First-principles data

Task: estimate the r²SCAN+rVV10 result for orthorhombic GeTaS3 in Pnma.
Answer: E_form -0.8 eV/atom

Q: What does r²SCAN+rVV10 shifted to the HSE06 gap give for AlNbCl8 in Cmcm?
A: The long-wavelength limit of the optical refractive index n∞ is 1.92, the optical permittivity ε_opt is 3.67, the refractive index n (λ = 589 nm) is 2.00, the long-wavelength refractive-index anisotropy is 0.109, the Δn(589 nm) is 0.145 and the Abbe coefficient is 14.